Crystal; Symmetry; Functional; Modulus of rigidity (Hill average) [GPa]; E_VRH [GPa]; Elastic constant C11 [GPa]; Elastic constant C12 [GPa]; Elastic constant C13 [GPa]; Elastic constant C33 [GPa]
CuSiP2; I-42d; PET-OMat-S (machine-learned potential); 14.54; 41.37; 100.1; 96.26; 75.68; 110.5